{"compound": "single Cu adatom at an A-type step on Cu(111) with 50% Sn in the edge row, at every other site", "method": "transition-state theory on RPBE with r2SCAN+rVV10's prefactor", "remark": "the same calculation in r2SCAN+rVV10 missed its lab check on barriers; the adatom is metastable, as it's lower once it enters or rearranges the surface; the added element's arrangement is assumed", "single-path rate of adatom descent at the step via the hopping mechanism at 25 °C [s⁻¹]": 49000, "single-path rate of adatom descent at the step via the hopping mechanism at 100 °C [s⁻¹]": 1.8e+06, "single-path rate of adatom descent at the step via the hopping mechanism at 250 °C [s⁻¹]": 1.1e+08, "single-path rate of adatom descent at the step via the hopping mechanism at 400 °C [s⁻¹]": 1e+09}
{"compound": "the aqueous cleavage of the Ge-O bond of Ge(OH)3-OH by HCl", "system": "3 further explicit waters, etchant at 1 mol/L, its parts already together, an alternative to the lowest path found, associative path", "method": "ωB97M-V/C-PCM//B3LYP-D4", "remark": "this method missed its lab check", "Gibbs free energy barrier at 25 °C (largest rise from the reactants or any preceding minimum) [kJ mol⁻¹]": 21.2}